Calculated properties

| Formula | Symmetry | Theory | Remark | Magnetization M [Bohr magnetons per atom] |
|---|---|---|---|---|
| Ca2PdPt | Fm-3m | r2SCAN meta-GGA | - | 0.00 |
| ThRhPt | I4/mmm | r2SCAN meta-GGA | - | 0.00 |
| TbNi2GeP | I4mm | r2SCAN meta-GGA | 4f moments left out | 0.00 |
| IrPtSi3 | Pnma | r2SCAN meta-GGA | - | 0.00 |
| K2Tc3Se6 | C2/c | r2SCAN meta-GGA | - | 0.00 |
| CsRbPtGe | P2_1/m | r2SCAN+rVV10 | - | 0.00 |
| BaZnSi | P6_3/mmc | r2SCAN meta-GGA | - | 0.00 |
| Rb2Zn3O4 | C2/c | r2SCAN meta-GGA | - | 0.00 |
| PbCuAsS3 | Pmn21 | r2SCAN+rVV10 | - | 0.00 |
| MgZn2-type EuMg2 | - | r2SCAN meta-GGA | the magnetic order is undecided | 0.00 |
| PaRu3B | Pm-3m | r2SCAN meta-GGA | - | 0.00 |
| KCdAs | P4/nmm | r2SCAN meta-GGA | - | 0.00 |
| ThSnF6 | P2_1 | r2SCAN meta-GGA | - | 0.00 |
| KBi2CuS4 | R3m | r2SCAN meta-GGA | - | 0.00 |
| Bi2CdS4 | C2/m | r2SCAN+rVV10 | - | 0.00 |
| NdPt2Ge2 | P4/nmm | r2SCAN meta-GGA | 4f moments left out | 0.00 |
| Mg15Os6Sb2H36 | Pm | r2SCAN meta-GGA | - | 0.00 |
| TlYS2 | P6_3/mmc | r2SCAN+rVV10 | - | 0.00 |
| Tl2MgCl4 | I4/mmm | r2SCAN meta-GGA | - | 0.00 |
| Pt2Si | Pnma | r2SCAN meta-GGA | - | 0.00 |
| Ta2RuPdSn2 | P-4m2 | r2SCAN meta-GGA | - | 0.00 |
| Cu2AlRhO4 | R-3m | r2SCAN meta-GGA | - | 0.00 |
| GdB3O6 | C2/c | r2SCAN meta-GGA | the magnetic order is undecided | 0.70 |
| KLi2Bi | Fm-3m | HSE06+D3 | - | 0.00 |